| crystal | symmetry | case | theory | remark | conduction band minimum below the vacuum level [eV] | measured |
|---|---|---|---|---|---|---|
| cadmium zinc sulfide (CdZn₃S₄) | P3m1 | (11-20) slab, 9.8-Å-thick slab | HSE06@PBE | - | 3.70 | - |
| thallium gallium telluride (TlGaTe₂) | I4/mcm | (101) slab, 5.3-Å-thick slab | LDA | - | 4.43 | - |
| Al₃PAs₂ | P3m1 | (11-20) slab, 6.0-Å-thick slab | PBE+D3(BJ) | - | 5.06 | - |
| diamond-cubic Ge | Fd-3m | (110) surface, 16.1 Å film, hydrogen-capped | PBEsol | - | 3.82 | - |
| GeSiN2O | Cm | (010) surface, 9.0 Å film | RPBE | - | 4.44 | - |
| tin(IV) sulfide (SnS₂) | - | 2D sheet | HSE06+D3(BJ) | - | 5.03 | - |
| zirconium titanium tin sulfide (ZrTiSn₂S₈) | - | 2D sheet | RPBE | - | 6.19 | - |
| bulk Janus 3R-MoSSe | - | 2D sheet, 1 ML | r2SCAN+rVV10 | doubtful | 4.43 | - |
| GeSiO₄ | P2₁ | (100) slab, 13.2-Å-thick slab | optB86b-vdW | - | 6.01 | - |
| rutile germanium oxide | P4₂/mnm | (100) slab, 8.9-Å-thick slab | LDA | - | 6.65 | - |
| lithium indium telluride (LiInTe₂) | P3m1 | (11-20) slab, 9.0-Å-thick slab | PBEsol | - | 4.46 | - |
| In₂NAs | R3m | (11-20) slab, 3.9-Å-thick slab | LDA | - | 4.09 | - |
| SnPtS4 | - | sheet | r2SCAN | - | 4.93 | - |
| indium gallium nitride (InGaN₂) | Pmc2₁ | (010) slab, 11.8-Å-thick slab | HSE06@PBE | - | 4.58 | - |
| SnGeO₄ | Cmmm | (010) slab, 6.6-Å-thick slab | HSE06@PBE | - | 6.18 | - |
| orthorhombic tridymite (silicon dioxide) | C222₁ | (110) slab, 4.4-Å-thick slab | PBEsol | - | 3.05 | SiO2 (amorphous): electron affinity = 0.9 eV (300 K, approximate) |
| gamma-YDS | - | (010) slab, 16.2-Å-thick slab | HSE06@PBE | - | 1.84 | - |
| CaZnF4 | I41/a | (001) surface, 8.2 Å film | LDA | - | 3.15 | - |
| 3C-aluminum nitride | - | (110) slab, 6.2-Å-thick slab | SCAN | - | 3.10 | AlN (P63mc): electron affinity = 1.9 eV |
| PtSSe | - | 2D sheet | RPBE | doubtful | 4.45 | - |
| Sr2MgH6 | P-3m1 | (10-10) surface, 18.7 Å film | PBE+D3(BJ) | - | 1.20 | - |
| Li2HfN2 | P-3m1 | (10-11) surface, 7.5 Å film | PBE0@PBE | - | 1.70 | - |
| matlockite (PbFCl) | - | (100) slab, 6.0-Å-thick slab | HSE06@PBE | - | 2.57 | - |
| titanium orthosilicate (TiSiO₄) | Pmn2₁ | (100) slab, 7.0-Å-thick slab | PBEsol | - | 4.33 | - |